Calculated properties

| Formula | Case | Method | Remark | Bond length F-W [Å] | Height above the adsorbate-free surface's top heavy atom [Å] |
|---|---|---|---|---|---|
| OH/H-terminated AlN(10-10) (one OH on each top-layer Al, one H on each top-layer N) | F atom (bonded to W; one of 5 alike) of intact adsorbed WF6, θ = 1.08 nm⁻² | r2SCAN+rVV10 | the surface is metastable, as it has a lower form; partly dissociated, with a bond stretched by over 18%; at best metastable, as a reacted form is lower; a bond of the surface opens | 1.89 | 1.3 |